Simulation summary

r²SCAN on HSE06 geometries predicts that the Mn_In defect in bixbyite In₂O₃ [No. 206] (charge 0, spin 2, on the In site with 6 O at a mean 2.19 Å, about C2 symmetry, nucleus: In with 6 O at 2.13 to 2.28 Å, 3.77 Å from the atom with the most spin, mean of 2 alike) (remark: the isotropic part lacks core polarization) has an isotropic ¹¹⁵In hyperfine coupling a of 12.8 MHz and an axial ¹¹⁵In hyperfine coupling b (A∥ = a + 2b) of 0.65 MHz.

r²SCAN on HSE06 geometries predicts that V_Zn-Si_Ga in GaInO₄Zn [No. 10] (Ga and Zn ordered in rows, charge 0, spin 1/2, about C1 symmetry, nucleus: In with 6 O at 2.10 to 2.28 Å, 4.59 Å from the atom with the most spin) (remark: this charge is never the stable one; the isotropic part lacks core polarization) has an isotropic ¹¹⁵In hyperfine coupling a of -29.9 MHz and an axial ¹¹⁵In hyperfine coupling b (A∥ = a + 2b) of 0.78 MHz.